With PBEsol ΔSCF on r²SCAN+rVV10 geometries, we obtain for a surface Si atom (bonded to Cl and 2 Si, and to Cl of the adsorbate; 2.0 Å below the adsorbate-free surface's top heavy atom) beside reacted Cl2 (split into 2 × Cl (on Si)) on Si(100)-(2×1) with the dangling bond of every dimer atom saturated by one Cl (adsorbed at an areal density of 0.85/nm²) (remark: other products may be lower) an EB(Si 2p3/2) (adsorbate-free surface E_vac = 0, calibrated to one experimental line) of 106.54 eV and a silicon 2p3/2 core-electron binding energy shift (ΔCEBE) from the same level in the substrate of 1.54 eV.